{"compound": "orthorhombic PbCl₂(100) with a tetragonal AuI(001) overlayer", "method": "r2SCAN+rVV10 with HSE06 band edges", "VBO (AuI relative to PbCl₂) [eV]": 3.12, "CBO (AuI relative to PbCl₂) [eV]": 0.964}
{"compound": "orthorhombic La₂TiO₅(100) with a half-Heusler YPtSb(110) overlayer", "method": "r2SCAN+rVV10 with HSE06 band edges", "VBO (YPtSb relative to La₂TiO₅) [eV]": 4.01, "CBO (YPtSb relative to La₂TiO₅) [eV]": -0.446}
{"compound": "cubic C(100) with an orthorhombic TlAgTe(100) overlayer", "method": "r2SCAN+rVV10 with HSE06 band edges", "VBO (TlAgTe relative to C) [eV]": 0.922, "CBO (TlAgTe relative to C) [eV]": -3.50}
{"compound": "tetragonal CuInSe₂(101) with a cubic SnTe(110) overlayer", "method": "r2SCAN+rVV10 with HSE06 band edges", "VBO (SnTe relative to CuInSe₂) [eV]": 0.674, "CBO (SnTe relative to CuInSe₂) [eV]": 0.187}
{"compound": "tetragonal AgAlSe₂(110) with a tetragonal Si₃Ge(210) [diamond structure (310)] overlayer", "method": "r2SCAN+rVV10 with HSE06 band edges", "VBO (Si₃Ge relative to AgAlSe₂) [eV]": 1.15, "CBO (Si₃Ge relative to AgAlSe₂) [eV]": -0.333}
{"compound": "orthorhombic LaInO₃(100) with a cubic K₂SiF₆(110) overlayer", "method": "r2SCAN+rVV10 with HSE06 band edges", "VBO (K₂SiF₆ relative to LaInO₃) [eV]": -4.89, "CBO (K₂SiF₆ relative to LaInO₃) [eV]": 0.964}
{"compound": "cubic InP(110) with a tetragonal Pb₂ZrTiO₆(100) [perovskite (110)] overlayer, lattice match 2", "method": "r2SCAN+rVV10 with HSE06 band edges", "VBO (Pb₂ZrTiO₆ relative to InP) [eV]": -1.72}
{"compound": "R-3m NaInSe2(10-14) on P-4m2 AlGaAs2(100) [zincblende (110)], fit 4", "method": "r2SCAN+rVV10 with HSE06 band edges", "VBO (NaInSe₂ relative to AlGaAs₂) [eV]": -1.65, "CBO (NaInSe₂ relative to AlGaAs₂) [eV]": -1.62}